Formula	Method	Result
Al(CH$_3$)Cl$_2$ on Rh(111)	rev-vdW-DF2	d(Al_ads–Rh_surf), shortest 2.47 angstrom; d(Cl_ads–Rh_surf), shortest 2.44 angstrom; Al–C bond distance in the adsorbate 1.96 angstrom; C–H bond distance in the adsorbate 1.10 angstrom; Al–Cl bond distance in the adsorbate 2.28 angstrom
Al(C$_2$H$_5$)$_2$ on Al/Rh-terminated RhAl(110)	rev-vdW-DF2	d(Al_ads–Rh_surf), shortest 2.41 angstrom; shortest bond between an Al atom of the adsorbate and an Al atom of the surface 2.90 angstrom; d(C_ads–Rh_surf), shortest 2.32 angstrom; longest Al-C bond length in the adsorbate 2.24 angstrom; longest C-C bond length in the adsorbate 1.54 angstrom